When the (211) dilithium hydroxide chloride surface (Pnma, orthorhombic) is calculated with r²SCAN, the surface energy σ is 0.3 J m-2.
We ran r²SCAN+rVV10 on the (10$\bar{1}$) (NO$_{2}$)Cu$_{2}$F$_{5}$ surface (C2/c, monoclinic) (remark: may be polar) and found that its surface energy σ is 0.4 J m-2.
We ran r²SCAN on the (2$\bar{1}$$\bar{1}$3) Mn$_{3}$CoSi$_{4}$ surface (R3, rhombohedral) and found that its surface energy σ is 1.9 J m-2.
When the (101) surface of TcO2 (P42/mnm) is calculated with r²SCAN, the surface energy σ is 1.8 J m-2.
When the (210) Cs$_{3}$AgO surface (Pm$\bar{3}$m, cubic) is calculated with r²SCAN, the surface energy σ is 0.2 J m-2.
When the (0001) TiNiGe surface (R3m, rhombohedral) (ISPIN = 1) is calculated with r²SCAN, the surface energy σ is 1.9 J m-2.
When the (111) surface of Ta6IrAu (Pm-3) is calculated with r²SCAN, the surface energy σ is 2.8 J m-2.
We ran r²SCAN on the (101) ZrNb$_{3}$Cr$_{2}$Mn$_{6}$ surface (Cm, monoclinic) and found that its surface energy σ is 2.4 J m-2.
When the (01$\bar{1}$1) LiCaFeN$_{2}$ surface (P3m1, trigonal) is calculated with r²SCAN (remark: may be polar), the surface energy σ is 0.9 J m-2.
We ran r²SCAN on the (11-2) surface of Cd2(SeO3)(SeO4) (Cm) and found that its surface energy σ is 0.4 J m-2.
When the (100) surface of Li3La2V4O12 (Cmmm) is calculated with r²SCAN, the surface energy σ is 1.0 J m-2.
We ran r²SCAN on the (112) LaTiBi surface (P4/nmm, tetragonal) and found that its surface energy σ is 0.8 J m-2.